1. dipolar dissociation (DD) channel e⁻ + IrF(CO)2 → F⁻ + [Ir(CO)2]⁺ + e⁻ (gas phase): B2GP-PLYP-D3(BJ)//ωB97X-D3(BJ) (remark: not checked against measurements; a ground state's spin is unsure) reaction threshold energy from thermochemistry at 0 K 9.90 eV
2. (110) surface of niobium carrying 0.8 F per nm² on the terrace, etch step *NbO + *F → NbOF(g) (the Nb is an adatom, and takes F from the terrace), in-plane supercell area: 1.23 nm2: r2SCAN+rVV10 (remark: not checked against measurements; the open-shell product is less sure) highest overall barrier between any state and a later state, with the desorption step counted 5.44 eV
3. L12 Al3Sc(111) / 1 atomic plane of rock-salt TiN(001) / L12 Al3Sc(111) junction, bottom → top, 3:10:3 in-plane cells, strain ε_max = 2.3%, 0° between close-packed rows, aligned leads: DFT-r2SCAN (remark: this method missed its lab check; an idealized interface) W_adh of the upper Al3Sc on TiN 1.65 J/m^2
4. amorphous Al2O3 with 7.2×10¹⁴ OH/cm², reaction O-H* + MoO2Br2 → O-MoO2Br* + HBr at a full inhibitor layer of acetylacetone (enol) (bound by Hacac + OH* → C5H7O2* + H2O; 3.6 per nm²), less one molecule per cell,, 10 Pa gas pressure, 1.11 nm² cell: transition-state theory on optB88-vdW//r2SCAN+rVV10 (remark: not checked against measurements; an unconfirmed saddle; one patch of a glass that a learned potential made; the slab has a lower form; with estimated vibrations) Arrhenius activation energy referenced to the adsorbed state at 400 °C 0.49 eV, log10 of the first-order rate constant for reaction of the adsorbed species, in s⁻¹, at 400 °C 9.5, log10(k_rev/s⁻¹) at 400 °C 11.2, log10 of the reaction probability at 400 °C -0.8
5. single Pd atom on suspended single-layer 1T-HfSe2 with one V_Se in the top face, at the top of the penetration barrier: r2SCAN+rVV10 out-of-plane position relative to the sheet center plane -0.15 Å, q_Bader(Pd) -0.41 e, d_min(Pd–Se) 2.57 Å, d_min(Pd–Hf) 2.61 Å, energy penalty for distorting the sheet 0.43 eV
6. the gas-phase dissociative ionization e⁻ + (CH2SiCl2)2 → C2H3Cl4Si2 (SMILES Cl[Si]1(Cl)[CH][Si](Cl)(Cl)C1) + H⁺ + 2 e⁻, parent molecule: 1,1,3,3-tetrachloro-1,3-disilacyclobutane: r2SCAN-D4//ωB97X-D3(BJ) (remark: not checked against measurements) reaction threshold energy from thermochemistry at 0 K 17.65 eV
7. amorphous Si3N4 with 4.3 NH2 and 4.3 NH per nm², inhibitor layer of benzotriazole (bound by benzotriazole + NH2* → C6H4N3* + NH3), 1.16 nm² cell: ωB97M-V//r2SCAN+rVV10 (remark: r2SCAN+rVV10 missed its lab check on layers' densities and losses; one patch of a glass that a learned potential made; the slab has a lower form) saturation coverage, until sites run out or further molecules gain over 0.6 eV less than the first 3.4 molecules per nm²
8. gas-phase reaction Nb(SiH3)Cl4 → NbCl4 + SiH3: a collision-limit estimate on PBE0-D3(BJ) (remark: not checked against measurements) log10 of an upper bound on the high-pressure rate constant in s⁻¹ at 200 °C 3.1, log10 of an upper bound on the high-pressure rate constant in s⁻¹ at 300 °C 5.7, log10 of an upper bound on the high-pressure rate constant in s⁻¹ at 400 °C 7.5
9. slab of Si0.5Ge0.5(100) with OH and H bonded to the Si and Ge atoms of each dimer, respectively, on alternating sides of the row, etch step (*Ge)2(*GeH)Si(OH) + HF(g) → (*Ge)2(*GeH)SiF + H2O(g) (HF replacing OH), Si site with initial bond lengths Si-O 1.66 Å and Si-Ge 2.39, 2.39, 2.46 Å, breaking the 1.66 Å bond, 1.22 nm² cell: HSE06-D3(BJ)//r2SCAN+rVV10 with a ωB97M-V cluster correction (remark: r2SCAN+rVV10 missed its lab check on barriers; one random arrangement of the alloy) Ea (from the adsorbed state) 1.16 eV, energy of the transition state with respect to the infinitely separated reactants 0.55 eV, transition-state energy relative to the adsorbed products 1.38 eV
10. Pca2_1 Hf0.5Zr0.5O2(111) ferroelectric capacitor with Rh(111) electrodes under short-circuit boundary conditions, 6 cation planes thick, ordered alloy, fcc Rh strained to fit the film, abrupt single-domain model, polarization counted from cubic fluorite, polarized from bottom to top, with one O vacancy just above cation plane 5 from the bottom (by its place in the cubic fluorite), on a site that is fourfold in the bulk, one per 45 Å², neutral cell: r2SCAN+rVV10 (remark: not checked against measurements) shortest vacancy–Zr distance after geometry optimization 2.36 Å, shortest vacancy–O distance after geometry optimization 2.21 Å, shortest vacancy–Hf distance after geometry optimization 2.29 Å
11. the reactant complex of the gas-phase ligand exchange MoF6 + AlCl3 → MoClF5 + AlCl2F, singlet: ωB97X-D3(BJ) distance between the Mo and F atoms whose bond is broken in the reaction 1.94 Å, MBO of the Mo–F bond that breaks in the reaction 0.55, distance between the Al and Cl atoms whose bond is broken in the reaction 2.10 Å, MBO of the Al–Cl bond that breaks in the reaction 1.17, Mo–Cl distance (bond formed in the reaction) 4.09 Å, Mayer bond order (MBO) of the Mo–Cl bond created during the reaction 0.03
12. the reaction CH3CH* → CH3* + CH* on Si-terminated NbSi2(10-12): rev-vdW-DF2 (remark: not checked against measurements) reaction energy with each species adsorbed separately -0.45 eV